Calculated properties

MACE-MPA-0 (machine-learned potential) predicts that the (010) surface of ZrTi5N6 [C2/m] (13.7 Å film) has a surface formation energy of 2.61 J m-2.
r²SCAN predicts that a (100)-oriented Ru2NiSi6 surface [#71] (7.7 Å slab) has a DOS within ~0.2 eV of E_F of 0.367 states/eV per atom.
GGA-PBEsol predicts that a Ga_C center (site 2 of 4) in SnGe7C4 [#8] (25% Ga-doped) has a DOS within ~0.4 eV of E_F of 0.178 states/eV per atom.
PET-MAD-S 1.6 (machine-learned potential) predicts that Ti2N [R-3m] has an elastic constant C44 of 32.23 GPa, a Hill-averaged Poisson ratio of 0.324, an aggregate compressional wave velocity V_P of 7.236 km/s, a polycrystalline transverse sound velocity of 3.692 km/s and a Debye temperature from elastic wave velocities of 531.3 K.
GGA-PBE gives MnFe6 [C2/m] (remark: doubtful) a magnetic moment of 0.96 μB per atom.
GGA-PBEsol predicts that TaTi3Si4 [#47] has a DOS within ~0.4 eV of E_F of 0.586 states/eV per atom.
LDA predicts that a S_P center in B3N2P [#156] (1 out of 4) has a DOS within ~0.4 eV of E_F of 0.087 states/eV per atom.
LDA+U gives a (001)-oriented film of MgO (around 8 angstroms thick, outermost magnesium swapped out for nickel) a magnetic moment of 0.50 μB per atom.
optB88-vdW predicts that Hf2ZrS4Se2 [Cm] has a highest Gamma-point phonon wavenumber of the calculated cell of 314.1 cm-1.
GGA-PBEsol gives the (001) surface of IrPd2NiGe2 [P-4m2] (19.1 Å film) a surface formation energy of 1.41 J m-2.
r2SCAN+D3(BJ) gives a 2D sheet of Sb6SSe2Te6 [#8] (1 ML) (remark: doubtful: it includes the strain energy of another functional's geometry) an E_f of -0.10 eV per atom.
GGA-PBE predicts that a (11-20)-oriented MoP surface [#187] (6.4 Å slab) (remark: doubtful: it includes the strain energy of another functional's geometry) has a surface formation energy of 2.39 J m-2.
PET-OMat-S (machine-learned potential) predicts that a (010)-oriented In3Al2P3As2 surface [#8] (4.1 Å slab) has a surface formation energy of 0.50 J m-2.
GGA-PBEsol gives a (010)-oriented GeSi2N4 surface [#11] (7.4 Å slab) a mean NN distance of 1.708 Å, a slab thickness between the outermost nuclei of 6.520 Å and a smallest interatomic separation of 1.610 Å.
GGA-PBE gives the (001) surface of rock-salt ZrN [Fm-3m] (9.2 Å film) a DOS within ~0.2 eV of E_F of 0.470 states/eV per atom.
PBE+D3 gives a V_Si (q = 0) center in willemite-II Si3N4 (supercell size: 28 atoms, chemical potential limit: Si-rich) (remark: doubtful: it includes the strain energy of another functional's geometry) a formation energy of 10.30 eV.
PET-OMat-S (machine-learned potential) predicts that GeWO5 [#51] has a highest Gamma-point phonon wavenumber of the calculated cell of 935.4 cm-1.
MACE-MPA-0 (machine-learned potential) predicts that Ga6P3Sb2As [#6] has an aggregate compressional wave velocity V_P of 4.717 km/s, a polycrystalline transverse sound velocity of 2.635 km/s and a Debye temperature from elastic wave velocities of 302.6 K.
PET-OMat-S (machine-learned potential) gives Fe2CoPd [#123] a volume of 12.7 A^3/atom.
GGA-PBE predicts that Mg3Sb2P4 [P-43m] has a volume of 26.0 A^3/atom.
r²SCAN predicts that W2TiSnS8 [C2/m] has a DOS within ~0.4 eV of E_F of 0.392 states/eV per atom.
GGA-PBE predicts that a (111)-oriented L12 Fe3Pt surface (8.5 Å slab) has a DOS within ~0.2 eV of E_F of 1.200 states/eV per atom, a degree of spin polarisation around E_F of -61.15 % and a max. atomic spin moment m_s of 2.822 μ_B.
In experiments on bulk Ga0.25Al0.75As (alloy, F-43m), the band gap is 2.0 eV (300 K, indirect, Schottky barrier photoresponse). HSE06@PBE gives a (010)-oriented GaAl3As4 surface [#8] (6.0 Å slab) a computed bandgap energy of 1.59 eV.
HSE06@PBE gives a (010)-oriented AlB2N3 surface [#8] (5.3 Å slab) a computed bandgap energy of 3.74 eV.
r²SCAN gives a (010)-oriented TiIrSi2 surface [#26] (9.3 Å slab) an electron work function of 4.79 eV.
WC predicts that a V_Sn (q = 0) center (site 2 of 2) in MgZnSn2O6 [#146] (40 atoms per supercell) has a net μ_spin per cell of 4 μ_B and a max. atomic spin moment m_s of 0.562 μ_B.
LDA predicts that a (100)-oriented AgLiS surface [#63] (6.8 Å slab) has a VBM depth below vacuum of 5.17 eV.
MACE-MPA-0+D3(BJ) (machine-learned potential) predicts that MgZn3Sn2Si2O12 [#146] has an E_f of -2.17 eV per atom.
PET-MAD-S 1.6 (machine-learned potential) predicts that Ge substituting for Ga (site 1 of 2) in defect chalcopyrite HgGa2Te4 [I-4] (1 in 10) has a substitutional energy of 1.14 eV.
PET-OMAD-S+D3(BJ) (machine-learned potential) gives AlB3Sb3As [#160] a volume of 18.8 A^3/atom.
Measurements on GaN (P63mc) find an ionisation energy of 7.5 eV (p-type; sum of electron affinity and band gap). HSE06@PBE gives a (110)-oriented zinc blende GaN surface [#216] (9.7 Å slab) a VBM depth below vacuum of 6.65 eV.
GGA-PBEsol gives a (001)-oriented film of TiSi2 (around 9 angstroms thick, outermost titanium swapped out for zirconium) an electron work function of 3.50 eV.